Simulation summary

compound; symmetry; theory; CIE 1976 lightness; CIELAB a*; colour coordinate b*; C* (CIELAB color)
tetragonal AsLuPd₅; P4/mmm; r²SCAN; 83; -4; 10; 11
Ti8CuAg3; P4/mmm; r²SCAN; 82; -3; 2; 3
cubic AuNbNi₄; F4̄3m; r²SCAN; 80; 0.00; -2; 2
MgNi2Si2; I4/mmm; r²SCAN; 83; -2; 19; 19
tetragonal AuBa₂Ga₄Pt₃; P4̄m2; r²SCAN; 83; -2; 11; 11
tetragonal Hf₂Pt₉Zn; P4/mmm; r²SCAN; 82; -1; 0.00; 1
Ca4Ag3Si; R-3m; r²SCAN; 80; 6; 18; 19
tetragonal NbO₄Sr₂; I4/mmm; r²SCAN; 31; -4; -5; 6
Pt2Ga; Pmma; r²SCAN; 83; 1; 4; 4
tetragonal Mn₂TaZr; P4/mmm; r²SCAN; 79; -2; -1; 2
orthorhombic IrNb₂Ta; Ama2; r²SCAN; 84; 0.00; 0.00; 0.00
tetragonal AgCTiZr₂; P4/mmm; r²SCAN; 75; -2; -1; 3
orthorhombic YZn₂; Imma; r²SCAN; 77; 3; 10; 10
cubic CaNb₃O₁₂Sr₄; Im3̄m; r²SCAN; 38; -3; -6; 7
tetragonal HfMnTa; I4mm; r²SCAN; 78; 4; -5; 7
orthorhombic BaCuIn₂; Cmcm; r²SCAN; 76; 0.00; -1; 1
Ca2Rh2CuSi3; Amm2; r²SCAN; 77; 1; 3; 3
Sr2Pd3CuAl4; P-4m2; r²SCAN; 89; -4; 7; 9
tetragonal Ca₄Se₅Y; I4/m; r2SCAN+rVV10; 40; -3; -11; 11
TiCuSiP; P4/nmm; r²SCAN; 76; 0.00; 1; 1
trigonal CaCo₂P₂; P3̄m1; r²SCAN; 80; -5; 6; 8
Ga3Bi; P4mm; r²SCAN; 91; -3; 0.00; 3
tetragonal MoVW₂; P4/mmm; r²SCAN; 79; 3; 1; 3
monoclinic CN₃O₂Sc₆; C2/m; r²SCAN; 54; -4; -4; 6
tetragonal NbO₃Sr; P4/mbm; r²SCAN; 65; 48; 75; 89
tetragonal Ga₂InZr; P4/mmm; r²SCAN; 81; -1; 0.00; 1
Ba2MgPd4Ge3; P-4m2; r²SCAN; 78; -2; 17; 17
orthorhombic IrRu₃; Pmmn; r²SCAN; 87; -2; -3; 4
ScNiRhCu; Pmmm; r²SCAN; 82; -3; -1; 3
monoclinic SnTe₂ (tin ditelluride); P2₁/m; r2SCAN+rVV10; 78; 2; 1; 2
orthorhombic BaCaGa₂; Cmcm; r²SCAN; 77; -2; 5; 5
L12 LaTl₃; -; r²SCAN; 89; -2; 13; 13